Within rev-vdW-DF2, loss of one F atom from adsorbed AlF2 to the surface, forming AlF* and F*, on Al-terminated Al3Ti(110) is found to have a Al-F distance in the transition state (breaking bond) of 2.51 Å, a magnitude of the transition state's imaginary frequency (rigid slab) of 109 cm-1, a net Bader charge on the adsorbate in the transition state of -1.07 e and a zero-point correction to the forward barrier of -0.03 eV.
the reaction Al(CH3)F2* → Al(CH3)F* + F* on Mo(321) was studied in rev-vdW-DF2, where its Al-F distance in the transition state (breaking bond) equals 2.64 Å, its magnitude of the transition state's imaginary frequency (rigid slab) equals 100 cm-1, its net Bader charge on the adsorbate in the transition state equals -0.56 e and its zero-point correction to the forward barrier equals -0.02 eV.
Within rev-vdW-DF2, the reaction AlH2F* → AlH2* + F* on Al-terminated γ-TiAl(110) is found to have a Al-F distance in the transition state (breaking bond) of 2.48 Å, a magnitude of the transition state's imaginary frequency (rigid slab) of 81 cm-1, a net Bader charge on the adsorbate in the transition state of -1.38 e and a zero-point correction to the forward barrier of -0.06 eV.
the reaction Al(N(CH3)2)3F* → Al(N(CH3)2)3* + F* on Al-terminated Al3Ta(110) was studied in rev-vdW-DF2, where its Al-F distance in the transition state (breaking bond) equals 2.27 Å, its magnitude of the transition state's imaginary frequency (rigid slab) equals 79 cm-1, its net Bader charge on the adsorbate in the transition state equals -1.50 e and its zero-point correction to the forward barrier equals -0.08 eV.
the reaction AlHF2* → AlHF* + F* on Al/Rh-terminated RhAl(110) was studied in rev-vdW-DF2, where its Al-F distance in the transition state (breaking bond) equals 3.05 Å, its magnitude of the transition state's imaginary frequency (rigid slab) equals 48 cm-1, its net Bader charge on the adsorbate in the transition state equals -0.08 e and its zero-point correction to the forward barrier equals -0.04 eV.